| compound | symmetry | system | functional | remark | result |
|---|---|---|---|---|---|
| RuWO5 | Pmma | - | r2SCAN | - | formation energy per atom -1.69 eV per atom |
| ordered MoSe1.5Te0.5 | Pm | - | r²SCAN+D3(BJ) | - | formation energy per atom -0.56 eV per atom |
| Lu4Rh7Ge6 | Im-3m | neutral rhodium vacancy (6-fold site), supercell of 34 atoms | PBEsol | - | DOS within ~0.4 eV of E_F 0.484 states/eV per atom |
| LaInF6 | Fm-3m | neutral H interstitial, 32-atom cell | r2SCAN | doubtful: two programs disagree under PBEsol | largest local spin magnetic moment μ_spin 0.913 μ_B |